Computed values

r2SCAN+rVV10 gives PdNb2S6 (space group C2/m) a sliding barrier ΔE_slide of 5.28 meV Å⁻² and a sliding barrier ΔE_slide (larger value if there are two inequivalent gaps) of 5.28 meV Å⁻². r2SCAN+D4 gives TaSc6Te7I7 (space group R32) a sliding barrier ΔE_slide of 0.12 meV Å⁻² and a sliding barrier ΔE_slide (larger value if there are two inequivalent gaps) of 0.35 meV Å⁻². r2SCAN+rVV10 gives Ta6C2NCl6 (space group C2/m) a sliding barrier ΔE_slide of 1.60 meV Å⁻² and a sliding barrier ΔE_slide (larger value if there are two inequivalent gaps) of 1.60 meV Å⁻². r2SCAN+D4 predicts that CdI2-type germanium disulphide has a sliding barrier ΔE_slide of 1.72 meV Å⁻² and a sliding barrier ΔE_slide (larger value if there are two inequivalent gaps) of 1.72 meV Å⁻².